compound; space group; system; theory; remark; result; lab value
Ba1 O3 Ta1; Pm3̄m; -; PBEsol; -; electronic density of states near the Fermi level (within about 0.4 eV) 0.235 states/eV per atom; -
Au7 Pd1 Pt1; P3̄1m; -; MS2; -; electronic density of states near the Fermi level (within about 0.4 eV) 0.408 states/eV per atom; -
C6 Cr3 Ti2 W1; C2/m; -4.5% [010] uniaxial strain, lateral dimensions fixed; BEEF-vdW; -; "electronic density of states near the Fermi level (within about 0.4 eV) 0.572 states/eV per atom; near-EF spin polarization 32.32 %; largest local magnetic moment (spin contribution) 1.457 Bohr magnetons"; -
Ag2 Cu2 Rh3; Cmcm; -; r2SCAN+D3(BJ)-ATM; -; "electronic density of states near the Fermi level (within about 0.4 eV) 0.816 states/eV per atom; near-EF spin polarization -15.61 %; largest local magnetic moment (spin contribution) 0.712 Bohr magnetons"; -
Hf3ZrSe3Te5; P3m1; at 1 GPa; N12-SX; -; electronic density of states near the Fermi level (within about 0.4 eV) 0.139 states/eV per atom; -
As1 P2 Sb3 Sc6; C2/m; (010) plane strained biaxially by -1.5%, remaining dimensions unchanged; HSE06; -; "electronic density of states near the Fermi level (within about 0.4 eV) 0.144 states/eV per atom; energy difference ΔE with respect to the unstrained lattice 6.490 meV per atom; mean in-plane stress (negative in compression) -3.257 GPa"; -
Au1 Ga1 Nb1; P6̄m2; -; OFR2; -; electronic density of states near the Fermi level (within about 0.4 eV) 0.617 states/eV per atom; -
tungsten dioxide; Pbcn; -; HSE06; -; electronic density of states near the Fermi level (within about 0.4 eV) 0.118 states/eV per atom; -
NbMn8Ru3; P3m1; -; LDA; -; electronic density of states near the Fermi level (within about 0.4 eV) 1.161 states/eV per atom; -
As6 Ga2 In1 Sb3; P3m1; -; LAK; -; electronic density of states near the Fermi level (within about 0.4 eV) 0.297 states/eV per atom; -
Ni5CuSb2; R-3m; R-3m order with 50% unlike pairs; PBEsol; -; "electronic density of states near the Fermi level (within about 0.4 eV) 0.836 states/eV per atom; configurational energy relative to the ordered R3̄m structure containing 100% unlike pairs 110.8 meV per atom"; -
Se1 Te1 Zr1; P3̄m1; -; vdW-DF-cx; -; electronic density of states near the Fermi level (within about 0.4 eV) 0.297 states/eV per atom; -
As3 Ga1 In2; C2/m; at 1 GPa; HSE06; -; electronic density of states near the Fermi level (within about 0.4 eV) 0.251 states/eV per atom; -
Cr1 Pt1; Pmma; -; LDA; -; "electronic density of states near the Fermi level (within about 0.4 eV) 1.167 states/eV per atom; largest local magnetic moment (spin contribution) 2.316 Bohr magnetons"; Cr1 Pt1 (CuAu (L1_0) type, P4/mmm): ordered moment 2.24 μB (for Cr, 298 K, neutron diffraction)
μ-Nb6Co7; R-3m; -; PBEsol+SOC; -; "electronic density of states near the Fermi level (within about 0.4 eV) 1.391 states/eV per atom; largest local magnetic moment (spin contribution) 0.987 Bohr magnetons; largest orbital moment magnitude on any atom 0.100 Bohr magnetons"; -
Co1 Cu1 Ni8 Sn2; P3m1; -; HSE06; doubtful: the cell isn't fully relaxed; "electronic density of states near the Fermi level (within about 0.4 eV) 0.286 states/eV per atom; near-EF spin polarization 9.82 %; largest local magnetic moment (spin contribution) 2.345 Bohr magnetons"; -
Hf1 Ni1 O6 Sr2; P4/mmm; P4/mmm chemical order, 33% hetero-pairs; MGGAC; -; "electronic density of states near the Fermi level (within about 0.4 eV) 0.388 states/eV per atom; largest local magnetic moment (spin contribution) 0.798 Bohr magnetons"; -
YSc3Pd8Cu4; Immm; +1.5% uniaxial strain along [001], other dimensions held; PBEsol; -; "electronic density of states near the Fermi level (within about 0.4 eV) 0.327 states/eV per atom; energy difference ΔE with respect to the unstrained lattice 2.171 meV per atom; uniaxial stress (tension positive) 3.223 GPa"; -
PbAs; C2/m; -3% uniaxial strain along [001]; r2SCAN+rVV10; -; "electronic density of states near the Fermi level (within about 0.4 eV) 0.177 states/eV per atom; energy difference ΔE with respect to the unstrained lattice 5.301 meV per atom; uniaxial stress (tension positive) -1.986 GPa"; -
Co6 Hf1 Si6 Ta1 Ti1; Fmm2; -; PBEsol; -; electronic density of states near the Fermi level (within about 0.4 eV) 0.564 states/eV per atom; -
Mg3CdIr4Rh4Al4; P-43m; -; SOGGA; doubtful; electronic density of states near the Fermi level (within about 0.4 eV) 0.362 states/eV per atom; -
Ta3Nb4Co6; R-3m; -; PBEsol; -; electronic density of states near the Fermi level (within about 0.4 eV) 1.036 states/eV per atom; -
Co1 Ir1 Zr2; R3̄m; with the lattice vectors of Ti₂IrCo; r2SCAN; -; "electronic density of states near the Fermi level (within about 0.4 eV) 0.475 states/eV per atom; largest local magnetic moment (spin contribution) 1.349 Bohr magnetons"; -
Co3 Ir1 Ni1; Imm2; -; SOGGA; -; "electronic density of states near the Fermi level (within about 0.4 eV) 1.312 states/eV per atom; largest local magnetic moment (spin contribution) 1.636 Bohr magnetons"; -